Computed values

| crystal | case | method | remark | distance between the sodium solute and its closest copper neighbor [angstrom] | Bader partial charge of the Na impurity atom [e] | Voronoi volume of the Na solute [Å3] |
|---|---|---|---|---|---|---|
| interfacial Na in the Cu(111)/bcc-Ta(110) coincidence-lattice supercell | most stable site, one solute atom per 0.78 nm², matched at 14:10 surface cells, rotated by 10.2°, Ta strained by 3.1% and -2.7% | DFT (r2SCAN) | an idealized interface, with no sites tried inside the Ta | 2.58 | 0.74 | 13.3 |